Computed values

When germanium-site silicon in BaAuAl2Ge [I4mm] (1 in 5) is calculated with PBEsol, the ΔE_sub is 0.2 eV.

When BaPbHgO2Br2 [Cm] is calculated with PBEsol (remark: without LO-TO splitting), the highest optical phonon frequency at Γ is 560 cm⁻¹.

We ran HSE06 on the neutral zinc vacancy in SrPd2ZnGa [I-4m2] (25-atom cell, from the pure elements) (remark: doubtful: it includes the strain energy of another functional's geometry) and found that its energy of formation is 0.9 eV.

We ran r²SCAN on GaAl7As8 [Amm2] and found that its unit-cell edge length a is 4.017 Å, its unit-cell edge length b is 16.05 Å and its c is 11.35 Å.

We ran SCAN+rVV10 on KMgSbCl6(11-20) surface [P312] (10.0 Å film) and found that its theoretical direct gap E_g,dir is 3.577 eV.

We ran PBEsol on ScAsSe(001) surface [Pnma] (18.1 Å film) and found that its ionisation energy is 4.4 eV.

When the (100) surface of Y2VAsO8 [I-4m2] (7.1 Å film) is calculated with PBEsol, the E_surf is 0.6 J/m2.

When LaRhPdGa2 [P4/nmm] is calculated with r2SCAN+SOC, the volume is 19 Å³ per atom.

When Mg2LaPt [Cmcm] is calculated with HSE06, the mean density of states in a window of roughly ±0.4 eV centred on E_F is 0.456 states/eV per atom.

When Sn4Bi2P [R-3m] is calculated with PBEsol, the mean density of states in a window of roughly ±0.4 eV centred on E_F is 0.449 states/eV per atom.

We ran HSE06 on oxygen-site nitrogen in LaNbPO [P4/nmm] (1 in 8) and found that its ΔE_sub is 4.7 eV.

We ran r²SCAN on Tl2MnGeCl6(10-10) surface [R-3] (8.3 Å film) (remark: not the ground state) and found that its maximum spin magnetic moment on a single atom is 4.434 Bohr magnetons.